Task: estimate the SCAN+rVV10 result for SiN2 in Pa-3 (+1.2% biaxial strain in the (001) plane).
Answer: V/N 7.4 Å³ per atom

Q: What does r2SCAN+rVV10 give for GaGeTe3 in P-31m, trigonal?
A: The mass density is 5.820 g/cm3, the average nearest-neighbor distance ⟨dNN⟩ is 2.599 Å, the a-axis length is 6.961 Å, the length of lattice vector c is 7.142 Å and the Ga-site bond length averaged over the 6 nearest neighbours is 2.869 Å.

Task: estimate the MS1 result for Al2PSb in I-42d, tetragonal (uniaxial [100] strain of -1.6%).
Answer: directionally averaged hole effective mass (harmonic mean) 0.475 m0

Q: What does DFT-PBEsol give for TaBiBa2O6 in Pmm2, orthorhombic?
A: The V/N is 17.4 Å³ per atom.

Q: What does PBEsol+D3(BJ) give for CaSn2Zn3O6 in P4mm?
A: The electronic density of states near the Fermi level (within about 0.4 eV) is 0.039 states/eV per atom.

Q: What does DFT-PBEsol give for Ba3GeO in Pm-3m (remark: without LO-TO splitting)?
A: The highest phonon wavenumber at q = 0 (without LO–TO splitting) is 192 cm⁻¹.

Q: What does PBEsol+DMFT give for AlMn2W in P4/mmm, tetragonal (constrained to the WMn2In lattice)?
A: The largest long-lived d-shell local moment in the paramagnetic state is 0.710 μB, the largest equal-time local magnetic moment of any d shell is 2.065 μB and the m*/m_band is 1.742.

Task: estimate the DFT-r2SCAN result for BiIn4 in P-3m1, trigonal.
Answer: formation enthalpy 0.05 eV atom⁻¹